Computed values

Compound	Symmetry	Case	Theory	Remark	Result
interstitial H in amorphous InGaZnO4	-	168-atom sample no. 8	HSE06 (relaxed in HSE06)	a learned potential made the glass; the activation energy is too high, to judge by measurements; corrected for the glass's own relaxation	Em (long-range, from the deepest site), q = +1 1.41 eV
the reaction Mo(CH3NCH2)(N(CH3)2)3* → Mo(N(CH3)2)3* + CH3NCH2* on Mo(321)	-	-	RPBE//rev-vdW-DF2	this method puts whole depositions too far uphill	reaction energy with each species adsorbed separately -1.38 eV
a parallel bilayer of MoSe2 sliding from AbA BcB to AbA CaC stacking	-	at +4% biaxial strain, sites lettered from the bottom, anions in capitals	DFT (LDA)	the same calculation in r2SCAN+rVV10 missed its lab check	domain wall width w_shear (FK model) 2.89 nm
interstitial H near the interface of amorphous HfO2 on amorphous SiO2	-	2.1 Å into the amorphous SiO2 from interface 1, bonded to 1 O at charge +1, bonded to 1 Hf + 1 Si at charge -1	DFT-HSE06	one site in one model; its depth differs with its charge	integrated spin density in charge state -1 0.00 μ_B; nearest-neighbour distance of the H atom (H–Si), q = -1 1.595 Å; net atomic charge on the H atom from IAO population analysis, charge state -1 -0.22 e
H-terminated Si(100)-(2×1) (one H per dimer atom)	-	band of the Hf-N stretch of N bonded to two C and Hf (mixed with the rock of CH3 bonded to N; 2 modes per cell) at the reacting site after the step Si-H* + HfCp(NMe2)3 → Si-Hf(C5H5)(NMe2)2* + HNMe2, A_cell = 1.2 nm²	rev-vdW-DF2	not checked against measurements; the product may have lower forms	surface-normal component of the infrared intensity per cell 0.7 km/mol
polar orthorhombic (Pca21) Hf0.5Zr0.5O2 with Y on 3.12% of the cation sites, Gd on 3.12% of the cation sites and compensating vacancies on 1.56% of the O sites	-	stress-free, one quasi-random Hf15Zr15YGdO63 cell	DFT-PBEsol	not checked against measurements	a-axis lattice constant 5.256 Å; lattice parameter b 5.050 Å; lattice constant c 5.085 Å
In-Ga-Zn oxide (amorphous, 1:1:4 metal atomic ratio)	-	Zn atom (bonded to 4 O at 1.94 to 2.01 Å), quenched, defect-free, sample ID 2	r2SCAN with semicore states	such values missed their lab check; a learned potential made the glass; the sign means little, as η is near 1	zinc-67 quadrupolar coupling C_Q -15.5 MHz
Pt5 cluster adsorbed on clean ZrN(100)	-	minimum-energy configuration found, non-reacted with the surface	r2SCAN+rVV10	this method missed its lab check; a larger cell may hold a lower, longer shape	binding energy per atom relative to isolated adatoms (positive = bound) 0.42 eV; energy to remove one atom from the cluster as an isolated adatom 0.53 eV; formation energy per atom relative to the bulk metal 0.38 eV; Eb/n relative to isolated gas-phase atoms (positive = bound) 5.73 eV; fragmentation energy into adsorbed clusters of 3 and 2 atoms 0.94 eV
cubic Ir	Fm-3m	N interstitial, in equilibrium with NH3 and H2 at 1 bar each, compound phases excluded	RPBE on rescaled r2SCAN geometries	the same calculation in r2SCAN missed its lab check on heats of solution	log10 of the equilibrium concentration of dissolved N in atoms per host atom at 100 °C -48.4; log10 of the equilibrium concentration of dissolved N in atoms per host atom at 400 °C -26.3; log10 of the equilibrium concentration of dissolved N in atoms per host atom at 800 °C -15.9
a shorted capacitor of tetragonal (P4mm) BaTiO3 (001) between IrO2-ended SrIrO3(001) electrodes	-	17 cation planes thick, ending in BaO, cubic perovskite SrIrO3 strained to fit the film, abrupt single-domain model	TASK on r2SCAN+rVV10 geometries	not checked against measurements; a band edge is near the Fermi level in r2SCAN+rVV10, so carriers may spill into the film	normal component of the electric field within the film (negative if directed against the polarisation) -2.8 MV/cm
inward diffusion of O at the Si-terminated Mo3Si(110) surface	-	1.5 O atoms/nm², from its most stable site on the surface to that up to 2.15 Å deep	BEEF-vdW on rescaled rev-vdW-DF2 geometries	not checked against measurements	overall classical barrier height (ZPE excluded) 3.03 eV
In-Ga-Zn oxide (amorphous, 4:2:3 metal atomic ratio)	-	O atom (neighbours Zn at 1.93 Å (which has 4 O), Zn at 2.02 Å (4 O), In at 2.06 Å (5 O)), defect-free, melt-quenched sample 1, broadened by 1 eV, energy scale aligned to the experimental peak of ZnO	LAK with a full core hole on r2SCAN geometries	such values missed their lab check; a learned potential made the glass	leading-edge position of the O K-edge XAS at σ_abs = 0.25 Mb 531.07 eV; O K-edge XAS intensity-weighted average energy (IWAE, 528–548 eV) 538.40 eV; O K-edge NEXAFS peak position (1st of 3) 534.2 eV; photon energy of O K-edge absorption peak 2 of 3 541.2 eV; energy of the 3rd of 3 absorption maxima at the oxygen K edge 546.4 eV
cubic Nb	Im-3m	Mo diffusing by the vacancy mechanism, substituting for Nb, as a complex with a vacant Nb site	RPBE on r2SCAN geometries	the same calculation in r2SCAN missed its lab check on differences between solutes	diffusion activation energy at the equilibrium vacancy concentration 3.68 eV; extrinsic diffusion activation energy (fixed vacancy concentration) 1.07 eV
polar o-Hf0.5Zr0.5O2 co-doped on the cation sublattice with Al (3.12%) and Ta (3.12%)	-	stress-free, one SQS (Hf15Zr15AlTaO64), homogeneous switching, polar layers become spacers and spacers become polar	r2SCAN+rVV10	not checked against measurements; another path to the same state is lower	ferroelectric switching barrier 71.0 meV per formula unit
YIrSi	Pnma	r2SCAN structure, axes b < a < c	DFT-r2SCAN	-	G/A (ballistic) across (111) 0.289 ×10¹⁵ S/m²
the (32-52) twin boundary in hcp Ru	-	-	DFT-PBEsol	not checked against measurements	work of separation per unit area 5.46 J/m^2